Calculated properties

Task: estimate the PBE0-D3(BJ)/SMD//B3LYP-D4 result for the reaction of HOCl with GeH(SiH$_3$)$_3$ in water to give HCl and Ge(OH)(SiH$_3$)$_3$ (undissociated molecules at 1 mol/L in pure water, no explicit solvent) (remark: checked against only a few measurements).
Answer: ΔG$_{rxn}$ at 25 °C -252.4 kJ mol⁻¹

Q: What does ωB97M-V/SMD//B3LYP-D4 give for the aqueous reaction H15FSi10 (SMILES F[Si]12[SiH2][SiH]3[SiH2][SiH]([SiH2][SiH]([SiH2]3)[SiH2]1)[SiH2]2) + NH2OH → H18FNOSi10 (SMILES NO[Si]1(F)[SiH2][SiH]2[SiH2][SiH]([SiH3])[SiH2][SiH]([SiH2]2)[SiH2]1) (undissociated molecules at 1 mol/L in pure water, no explicit solvent) (remark: checked against only a few measurements)?
A: The ΔG$_{rxn}$ at 25 °C is -55.5 kJ mol⁻¹ and the electronic reaction energy ΔE is -93.5 kJ mol⁻¹.

Task: estimate the PBE0-D3(BJ)/SMD//B3LYP-D4 result for the formation of W(O)$_2$(OH)(NH$_2$) and W(O)$_2$Cl(OH) from HCl and W(O)$_2$(OH)(NHW(O)$_2$(OH)) in an aqueous medium (undissociated molecules at 1 mol/L in pure water, no explicit solvent) (remark: checked against only a few measurements).
Answer: ΔG$_{rxn}$ at 25 °C -57.9 kJ mol⁻¹

Q: What does r2SCAN-D4/SMD//B3LYP-D4 give for the reaction of H$_2$O with GeF$_2$(OH)(GeH$_3$) in water to give GeH$_4$ and GeF$_2$(OH)$_2$ (undissociated molecules at 1 mol/L in pure water, no explicit solvent) (remark: checked against only a few measurements)?
A: The ΔG$_{rxn}$ at 25 °C is 10.8 kJ mol⁻¹.

Q: What does DLPNO-CCSD(T)/CBS//B3LYP-D4 plus ωB97M-V/SMD solvation give for the aqueous reaction H2O + GeF3(NH2) → NH3 + GeF3(OH) (undissociated molecules at 1 mol/L in pure water, no explicit solvent) (remark: checked against only a few measurements)?
A: The ΔG$_{rxn}$ at 25 °C is -2.2 kJ mol⁻¹.

Q: What does ωB97M-V/C-PCM//B3LYP-D4 give for the aqueous reaction H2O2 + Ge(GeH3)3(OGeH3) → H2O + Ge(GeH3)2(OGeH3)2 (undissociated molecules at 1 mol/L in pure water, no explicit solvent) (remark: checked against only a few measurements)?
A: The ΔG$_{rxn}$ at 25 °C is -361.8 kJ mol⁻¹.

Task: estimate the ωB97M-V/C-PCM//B3LYP-D4 result for the aqueous-phase reaction of H$_3$PO$_4$ with Zr(OH)(OSiH$_3$)$_3$ to form Zr(OH)(OSiH$_3$)$_2$(OP(O)(OH)$_2$) and SiH$_3$(OH) (undissociated molecules at 1 mol/L in pure water, no explicit solvent) (remark: checked against only a few measurements).
Answer: ΔG$_{rxn}$ at 25 °C 11.6 kJ mol⁻¹

Q: What does r2SCAN-D4/SMD//B3LYP-D4 give for the reaction of NH$_2$OH with SiH$_4$ in water to give SiH$_3$(ONH$_2$) and H$_2$ (undissociated molecules at 1 mol/L in pure water, no explicit solvent) (remark: checked against only a few measurements)?
A: The ΔG$_{rxn}$ at 25 °C is -49.7 kJ mol⁻¹.

Q: What does LC-ωPBE-D3(BJ)/SMD//B3LYP-D4 give for the reaction of H$_2$O with SiF(OH)$_2$(GeH$_3$) in water to give SiF(OH)$_3$ and GeH$_4$ (undissociated molecules at 1 mol/L in pure water, no explicit solvent) (remark: checked against only a few measurements)?
A: The ΔG$_{rxn}$ at 25 °C is -101.3 kJ mol⁻¹.

Q: What does ωB97M-V/C-PCM//B3LYP-D4 give for the reaction of H$_2$O with Sn(OH)$_3$(OSnF$_3$) in water to give SnF$_3$(OH) and Sn(OH)$_4$ (undissociated molecules at 1 mol/L in pure water, no explicit solvent) (remark: checked against only a few measurements)?
A: The ΔG$_{rxn}$ at 25 °C is -7.6 kJ mol⁻¹.

Task: estimate the r2SCAN-D4/SMD//B3LYP-D4 result for the reaction of S(O)$_2$(OH)(OOH) with GeH(GeH$_3$)$_3$ in water to give H$_2$SO$_4$ and Ge(OH)(GeH$_3$)$_3$ (undissociated molecules at 1 mol/L in pure water, no explicit solvent) (remark: checked against only a few measurements).
Answer: ΔG$_{rxn}$ at 25 °C -360.1 kJ mol⁻¹

Task: estimate the LC-ωPBE-D3(BJ)/SMD//B3LYP-D4 result for the aqueous reaction H3PO4 + Sc(OH)2(OScF2(H2O))(H2O) → ScF2(OP(O)(OH)2)(H2O) + Sc(OH)3(H2O) (undissociated molecules at 1 mol/L in pure water, no explicit solvent) (remark: checked against only a few measurements).
Answer: ΔG$_{rxn}$ at 25 °C -10.5 kJ mol⁻¹